| crystal | case | functional | remark | result |
|---|---|---|---|---|
| gaseous MoCp2Br | name: bromobis(cyclopentadienyl)molybdenum | PBE0-D3(BJ)//ωB97X-D3(BJ) | not checked against measurements | first vertical ionization energy 6.30 eV; VEA 0.76 eV; electron affinity (adiabatic) 1.11 eV; vertical electron detachment energy of the anion 1.35 eV |
| gaseous AlH(vinyl) | name: hydrido(vinyl)aluminium | CCSD(T)//ωB97X-D3(BJ) | not checked against measurements | first vertical ionization energy 7.44 eV; adiabatic ionization energy 6.65 eV; VEA 0.73 eV; electron affinity (adiabatic) 1.13 eV; vertical electron detachment energy of the anion 1.44 eV |
| gaseous InMe(OH) | name: hydroxo(methyl)indium | CCSD(T)//ωB97X-D3(BJ) | not checked against measurements | first vertical ionization energy 7.57 eV; adiabatic ionization energy 6.69 eV; VEA 1.35 eV; electron affinity (adiabatic) 1.71 eV; vertical electron detachment energy of the anion 2.04 eV |
| gaseous VCl2 | name: vanadium dichloride | CCSD(T)//ωB97X-D3(BJ) | not checked against measurements | first vertical ionization energy 9.46 eV; adiabatic ionization energy 9.09 eV; VEA 1.29 eV; electron affinity (adiabatic) 1.42 eV; vertical electron detachment energy of the anion 1.73 eV |
| gaseous TiF4(py) | name: tetrafluoro(pyridine)titanium | PBE0-D3(BJ)//ωB97X-D3(BJ) | not checked against measurements | first vertical ionization energy 10.47 eV; AIE (cation is a loosely bound fragment complex) 9.58 eV; VEA 0.76 eV; electron affinity (adiabatic, anion in loosely held pieces) 1.16 eV; anion VDE (anion is a weakly bound complex of fragments) 3.01 eV |
| gaseous SiCl2(SMe2) | name: dichloro(dimethyl sulfide)silicon | ωB97M-V//ωB97X-D3(BJ) | not checked against measurements | first vertical ionization energy 8.35 eV; adiabatic ionization energy 7.68 eV; electron affinity (adiabatic, anion in loosely held pieces) 0.70 eV; anion VDE (anion is a weakly bound complex of fragments) 1.58 eV |
| gaseous SeI | name: selenium monoiodide | B2GP-PLYP-D3(BJ)//ωB97X-D3(BJ) | not checked against measurements | first vertical ionization energy 8.72 eV; adiabatic ionization energy 8.71 eV; electron affinity (adiabatic) 2.40 eV |
| gaseous IrCp(C2Me2)(CO) | name: (2-butyne)(carbonyl)(cyclopentadienyl)iridium | PBE0-D3(BJ)//ωB97X-D3(BJ) | not checked against measurements | first vertical ionization energy 7.28 eV; adiabatic ionization energy 6.81 eV; adiabatic EA (anion rearranges during geometry optimization) 0.25 eV; vertical photodetachment energy of the anion in its rearranged form 2.12 eV |
| gaseous Zr(OMe) | name: methoxozirconium | ωB97M-V//ωB97X-D3(BJ) | not checked against measurements | first vertical ionization energy 6.05 eV; adiabatic ionization energy 6.01 eV; VEA 0.20 eV; electron affinity (adiabatic) 0.33 eV; vertical electron detachment energy of the anion 0.44 eV |
| gaseous Mo(CO)(N2) | name: carbonyl(dinitrogen)molybdenum | B2GP-PLYP-D3(BJ)//ωB97X-D3(BJ) | a ground state's spin is unsure | first vertical ionization energy 6.48 eV |
| gaseous ZrOI | name: iodooxozirconium | CCSD(T)//ωB97X-D3(BJ) | not checked against measurements | first vertical ionization energy 7.01 eV; adiabatic ionization energy 7.03 eV; electron affinity (adiabatic) 1.77 eV |
| gaseous Ru(iPrCp) | name: (isopropylcyclopentadienyl)ruthenium | B2GP-PLYP-D3(BJ)//ωB97X-D3(BJ) | - | first vertical ionization energy 5.40 eV |
| gaseous AgMe | name: methylsilver | PBE0-D3(BJ)//ωB97X-D3(BJ) | not checked against measurements | first vertical ionization energy 8.47 eV; adiabatic ionization energy 8.21 eV; VEA 0.46 eV; electron affinity (adiabatic) 0.53 eV; vertical electron detachment energy of the anion 0.54 eV |
| gaseous Nb(O)Me | name: methyloxoniobium | r2SCAN-D4//ωB97X-D3(BJ) | not checked against measurements | first vertical ionization energy 7.43 eV; adiabatic ionization energy 7.37 eV; VEA 0.81 eV |
| gaseous NbCl5(CO) | name: carbonylpentachloroniobium | ωB97M-V//ωB97X-D3(BJ) | not checked against measurements | first vertical ionization energy 10.94 eV; adiabatic ionization energy 10.00 eV; VEA 3.01 eV; electron affinity (adiabatic) 3.47 eV; vertical electron detachment energy of the anion 3.83 eV |
| gaseous SbCl2 | name: antimony dichloride | B2GP-PLYP-D3(BJ)//ωB97X-D3(BJ) | not checked against measurements | first vertical ionization energy 8.34 eV; adiabatic ionization energy 8.28 eV; VEA 1.58 eV |
| gaseous InH | name: indium monohydride | ωB97M-V//ωB97X-D3(BJ) | not checked against measurements | first vertical ionization energy 8.04 eV; adiabatic ionization energy 8.02 eV; VEA 0.24 eV; electron affinity (adiabatic) 0.26 eV; vertical electron detachment energy of the anion 0.25 eV |
| gaseous PH2(SiMe3) | name: (trimethylsilyl)phosphine | B2GP-PLYP-D3(BJ)//ωB97X-D3(BJ) | not checked against measurements | first vertical ionization energy 9.05 eV; adiabatic ionization energy 8.19 eV |
| gaseous WH2Cl | name: chlorodihydridotungsten | r2SCAN-D4//ωB97X-D3(BJ) | not checked against measurements | first vertical ionization energy 8.57 eV; adiabatic ionization energy 8.41 eV; VEA 1.10 eV; electron affinity (adiabatic) 1.50 eV; vertical electron detachment energy of the anion 2.15 eV |
| gaseous RhH2F | name: fluorodihydridorhodium | CCSD(T)//ωB97X-D3(BJ) | not checked against measurements; a species has a lower, rearranged form | first vertical ionization energy 10.03 eV; VEA 1.05 eV; electron affinity (adiabatic) 2.26 eV |
| gaseous CHF2OCH3 | name: difluoromethyl methyl ether | PBE0-D3(BJ)//ωB97X-D3(BJ) | - | first vertical ionization energy 11.57 eV; adiabatic ionization energy 10.81 eV |
| gaseous P(SiH3)2 | name: bis(silyl)phosphorus | B2GP-PLYP-D3(BJ)//ωB97X-D3(BJ) | not checked against measurements | first vertical ionization energy 9.15 eV; adiabatic IP (cation undergoes rearrangement) 7.31 eV; VEA 2.00 eV; electron affinity (adiabatic) 2.26 eV; vertical electron detachment energy of the anion 2.51 eV |
| gaseous Cl2O | name: dichlorine monoxide | ωB97M-V//ωB97X-D3(BJ) | not checked against measurements | first vertical ionization energy 10.87 eV; VEA 0.95 eV; adiabatic electron affinity (AEA) with a strongly stretched anion geometry 2.50 eV |
| gaseous RuCpCl(CO)2 | name: dicarbonylchloro(cyclopentadienyl)ruthenium | PBE0-D3(BJ)//ωB97X-D3(BJ) | not checked against measurements | first vertical ionization energy 8.16 eV; adiabatic ionization energy 7.90 eV; VEA 0.27 eV; electron affinity (adiabatic) 1.15 eV; vertical electron detachment energy of the anion 1.88 eV |